low-density a-InGaZnO4 model with ρ = 5.53 g·cm⁻³, In atom (bonded to 5 O; to 6 O without the defect; 2.70 Å from the defect) at an O vacancy (charge 0; the missing O was bonded to 2 In and 1 Ga; nearest metals Ga at 1.8 Å, In at 1.8 Å, In at 2.7 Å, Ga at 2.9 Å and Zn at 3.3 Å) by DFT-r2SCAN (remark: such values missed their lab check, which had only other elements; a learned potential made the glass) => quadrupole coupling C_Q of ¹¹⁵In 237 MHz, field-gradient asymmetry η 0.49